Simulation summary

Ga6N3PAs2 (P31m) by hybrid DFT (HSE06) -> average DOS within approximately ±0.4 eV of the Fermi level 0.063 states/eV per atom
SnGe11 (R3), arsenic incorporated on the germanium sublattice (As_Ge) (site 2 of 7), 1 in every 44 substituted by r2SCAN+D3(BJ) -> average DOS within approximately ±0.4 eV of the Fermi level 0.145 states/eV per atom
ordered Sn0.25Si0.75 (P3m1) by AM05 -> average DOS within approximately ±0.4 eV of the Fermi level 0.090 states/eV per atom
SnPd6Cr (P4/mmm), neutral missing tin atom (v_Sn), 32-atom host supercell by DFT (r2SCAN) -> average DOS within approximately ±0.4 eV of the Fermi level 0.993 states/eV per atom, spin polarization near the Fermi level 36.50 %, total spin magnetic moment of the cell 12.48 μ_B, highest spin moment of any atom 3.466 μ_B
FeSi (Pm-3m), Sb substituting for Si, 1 in 16 by DFT (LDA) -> average DOS within approximately ±0.4 eV of the Fermi level 0.652 states/eV per atom
Zr5Si3 (P-31m), antimony incorporated on the silicon sublattice (Sb_Si), 1 in every 18 substituted by AM05 -> average DOS within approximately ±0.4 eV of the Fermi level 0.552 states/eV per atom
Cr5B6 (Cmmm), iron incorporated on the chromium sublattice (Fe_Cr) (site 2 of 3), 1 in every 20 substituted by DFT-PBEsol -> average DOS within approximately ±0.4 eV of the Fermi level 0.658 states/eV per atom, spin polarization near the Fermi level 1.27 %, total spin magnetic moment of the cell 2.307 μ_B, highest spin moment of any atom 1.394 μ_B
Al5RuMo2 (P4/mmm), neutral missing ruthenium atom (v_Ru), 32-atom host supercell by HSE12s -> average DOS within approximately ±0.4 eV of the Fermi level 0.477 states/eV per atom
SrZn3 (Pmmn) by MS-B86bl -> average DOS within approximately ±0.4 eV of the Fermi level 0.446 states/eV per atom
Ga3Co4Hf (P4/mmm), tungsten incorporated on the hafnium sublattice (W_Hf), 1 in every 4 substituted by vdW-DF-C09 -> average DOS within approximately ±0.4 eV of the Fermi level 0.739 states/eV per atom, spin polarization near the Fermi level 7.17 %, total spin magnetic moment of the cell 3.824 μ_B, highest spin moment of any atom 0.250 μ_B
PtPu (Cmcm) by hybrid DFT (HSE06) -> average DOS within approximately ±0.4 eV of the Fermi level 0.503 states/eV per atom, spin polarization near the Fermi level 19.70 %, highest spin moment of any atom 4.824 μ_B
PtAgF6 (P-31c), O substituting for F, 8.33% O by r2SCAN+SOC -> average DOS within approximately ±0.4 eV of the Fermi level 0.578 states/eV per atom
Cu5PdY6 (Cmmm) by r2SCAN+SOC -> average DOS within approximately ±0.4 eV of the Fermi level 0.633 states/eV per atom
SnTa2Se4 (Cm), neutral tantalum antisite on the selenium site (Ta_Se) (3-fold site), 35-atom host supercell by hybrid DFT (HSE06) -> average DOS within approximately ±0.4 eV of the Fermi level 0.221 states/eV per atom
Pt3TeS3Se2 (P3m1) by MS0 -> average DOS within approximately ±0.4 eV of the Fermi level 0.170 states/eV per atom
Zr2SbP (P63/mmc) by LAK -> average DOS within approximately ±0.4 eV of the Fermi level 0.281 states/eV per atom